We ran PBEsol on the point defect V_Mn[0] (site 1 of 2) in Mn2BiSbO6 in R3 (30 atoms per supercell) and found that its calculated E_LUMO − E_HOMO is 0.000 eV.
When Zn2Cd4S3Se3 in P3m1 is calculated with PBE, the a-axis lattice constant is 4.168 Å and the unit-cell edge length c is 20.63 Å.
When the point defect Te_Bi[0] (site 2 of 2) in ScBiSTe2 in R3m (30-atom supercell, elemental reference states) is calculated with PBE+D3(BJ), the ΔE_f is 0.90 eV.
We ran PET-OMAD-S (machine-learned potential) on PtNa2O2(010) in Immm (9.3 Å thin film) and found that its surface formation energy is 0.67 J/m².
We ran SevenNet-0 (machine-learned potential) on MnVInB2 in C2/m (remark: doubtful: it relaxed to a cell whose proportions differ from the given one's by over 8%) and found that its bulk modulus B_0 is 125 GPa.
When LaB5C(110) in P4mm (8.8 Å thin film) is calculated with LDA (remark: doubtful: it includes the strain energy of another functional's geometry), the surface formation energy is 2.41 J/m².
We ran rev-vdW-DF2 on a sheet of SnPbS2 in P21/m (1 layer thick) and found that its average nearest-neighbor distance is 2.633 Å, its out-of-plane distance between the outermost atoms is 2.890 Å, its a-axis lattice constant is 4.141 Å and its length of lattice vector b is 4.209 Å.
As measured, BN (cubic, F-43m) has an electron affinity of -0.3 eV. We ran PBEsol on w-boron nitride(11-20) (5.1 Å thin film) and found that its electron affinity (EA) is 2.78 eV.
We ran PBE+D3(BJ) on the (11-20) surface of Ga2BAs3 in P3m1 (7.7 Å film) (remark: doubtful: it includes the strain energy of another functional's geometry) and found that its surface formation energy is 0.68 J/m².
When Y2CO in R-3m is calculated with r2SCAN, the formation energy from the elements is -1.99 eV atom⁻¹.
We ran PBE on the (100) surface of YNi2B2C in I4/mmm (3.5 Å film) and found that its work function is 4.30 eV.
When a (010) film of AlIn2ScN4 (thickness t ≈ 8 Å (ordered-cell indices)) is calculated with PBE, the electron affinity (EA) is 3.64 eV.
When the (11-20) surface of kotulskite (PdTe) in P63/mmc (10.5 Å film) is calculated with WC, the average DOS within approximately ±0.2 eV of the Fermi level is 0.572 states/eV per atom.
When zinc-blende iron mononitride(110) (6.0 Å thin film) is calculated with WC, the ionization energy is 5.04 eV.
We ran MACE-MPA-0 (machine-learned potential) on the point defect N_O (site 1 of 6) in Gd3LaO6 in Pm (1 of 18 replaced) and found that its substitution energy is 4.68 eV.
When the (110) surface of B2 HfCo in Pm-3m (8.8 Å film) is calculated with rev-vdW-DF2 (remark: not the ground state), the work function is 4.16 eV.
We ran PBE on a sheet of Si3H (with Cl for the outermost H) and found that its average nearest-neighbor distance is 2.224 Å, its out-of-plane distance between the outermost atoms is 11.24 Å and its separation between a replacement atom and the closest atom in the rest of the thin film is 2.081 Å.
We ran PBE on Al2NiRu in P4/mmm and found that its average DOS within approximately ±0.2 eV of the Fermi level is 0.353 states/eV per atom and its ⟨v_F⟩ is 5.315 10⁵ m/s.
We ran PBE+D3(BJ) on a sheet of BiSbS3 in C2/m (1 layer thick) and found that its ionization energy is 6.28 eV.
When the (001) surface of AuSb2 in Pa-3 (10.2 Å film) is calculated with revPBE (remark: doubtful: it includes the strain energy of another functional's geometry), the surface formation energy is 0.33 J/m².
We ran r2SCAN+D3(BJ) on the point defect Sb_Te in HfWSe2Te2 in P-6m2 (1 of 8 replaced) (remark: doubtful: the cell's symmetry or starting geometry may have kept it from a lower structure) and found that its substitution energy is 1.00 eV.
We ran r2SCAN on Ti3HfO8 in I-42m (remark: doubtful: it includes the strain energy of another functional's geometry) and found that its formation energy from the elements is -3.41 eV atom⁻¹.
When W4SSe7 in Pm is calculated with GFN1-xTB (tight binding), the calculated largest spacing between adjacent energy levels near the Fermi level is 1.341 eV and the calculated E_LUMO − E_HOMO is 1.341 eV.
We ran PBE on the point defect F_O (4-fold site) in ZnSc2GeO6 in R3 (dopant: F, 2.38%) and found that its a-axis lattice constant is 5.252 Å, its unit-cell edge length c is 14.39 Å, its mean dopant–neighbour distance over the 4 closest atoms is 2.293 Å and its per-atom volume change ΔV/V_0 is -0.729 %.